Simulation summary

At the r2SCAN+rVV10 level, the band of the symmetric C-H stretch of CH2 bonded to C and O (one mode per cell) at the reacting site after the step O-H* + SiMe3(OEt) → O-SiMe2(OEt)* + CH4 on OH-terminated α-cristobalite SiO<sub>2</sub>(101) with 4.9 single Si-OH groups per nm² (1.6 nm² cell) (remark: not checked against measurements; the product may have lower forms) shows an out-of-plane IR intensity per cell of 31 km/mol.
At the r2SCAN+rVV10 level, the band of the symmetric N-H stretch of hydrogen-bonded NH2 bonded to Ru and Si (one mode per cell) at the reacting site after the step Ru(chd)(CO)3 → Ru(chd)(CO)2* + CO (chd = 1,3-cyclohexadiene) on β-Si3N4(0001) with 6.0 NH2 and 6.0 NH per nm² (1.5 nm² cell) (remark: not checked against measurements; the product may have lower forms) shows an out-of-plane IR intensity per cell of 12 km/mol.
According to rev-vdW-DF2, the band of the antisymmetric C-H stretch of CH2 bonded to C and Si (mixed with the antisymmetric C-H stretch of CH2 bonded to two C; one mode per cell) at the reacting site after the step O-H* + Si(nPr)Cl3 → O-Si(nPr)Cl2* + HCl on hydroxylated m-HfO<sub>2</sub>(-111) with 2.3 terminal and 2.3 bridging OH groups per nm² (1.3 nm² cell) (remark: not checked against measurements; the product may have lower forms) has an out-of-plane IR intensity per cell of 0.4 km/mol.
At the GGA-PBEsol level, the band of the bend of OH bonded to Ga and In (the lower in wavenumber of 2 such; one mode per cell) at the reacting site after the step O-SiH2(NHtBu)* + H2O → O-SiH2(OH)* + tBuNH2 (earlier: SiH2(NHtBu)2 binds at O-H and loses NHtBu as tBuNH2) on amorphous InGaZnO4 with 6.9 OH per nm² (1.2 nm² cell) (remark: not checked against measurements; one small patch, and a learned potential made the glass; the product may have lower forms; rough, from few k-points) shows an absolute IR intensity A per cell (E ∥ surface, both directions summed) of 53 km/mol.
At the GGA-PBEsol level, the band of the C-H stretch of CH3 bonded to N (the higher in wavenumber of 2 such; 2 modes per cell) at the reacting site before the step SiMe3* → SiMe2* + Me* (earlier: SiMe3(NMe2) dissociates at its bond to NMe2) on bare Ir(111) (1.0 nm² cell) (remark: not checked against measurements) shows an out-of-plane IR intensity per cell of 14 km/mol.
According to rev-vdW-DF2, the band of the antisymmetric C-H stretch of CH2 bonded to two C (one mode per cell) at the reacting site after the step Si-H* + Ru(EtCp)(dmpd) → Si-Ru(EtCp)* + Hdmpd (dmpd = 2,4-dimethylpentadienyl) on Si(100)-(2×1), with one H on each dimer atom (1.2 nm² cell) (remark: not checked against measurements; the product may have lower forms) has an out-of-plane IR intensity per cell of 0.1 km/mol.
At the r2SCAN+rVV10 level, the band of the antisymmetric C-H stretch of CH3 bonded to three Mo (the higher in wavenumber of 2 such; one mode per cell) at the reacting site before the step Me* + H* → CH4 (earlier: CH4 dissociates at a bond to H) on bare Mo(110) (1.1 nm² cell) (remark: not checked against measurements) shows an out-of-plane IR intensity per cell of 0.2 km/mol.
At the GGA-PBEsol level, the band of the Si-F stretch of F bonded to Si (mixed with the Si-F stretch of F bonded to Ru and Si; the lower in wavenumber of 2 such; one mode per cell) at the reacting site before the step F* + SiF3* → SiF4 (earlier: SiF4 dissociates at its bond to F) on bare Ru(0001) (1.0 nm² cell) (remark: not checked against measurements) shows an out-of-plane IR intensity per cell of 6.2 km/mol.
According to GGA-PBEsol, the band of the antisymmetric Si-C stretch of CH3 bonded to Si (mixed with the rock of CH3 bonded to Si; 2 modes per cell) at the reacting site after the step Ge-H* + SiMe3(NMe2) → Ge-SiMe3* + HNMe2 on H-terminated Ge(100)-(2×1) (one H per dimer atom) (1.3 nm² cell) (remark: not checked against measurements; the product may have lower forms; rough, from few k-points) has an absolute IR intensity A per cell (E ∥ surface, both directions summed) of 28 km/mol.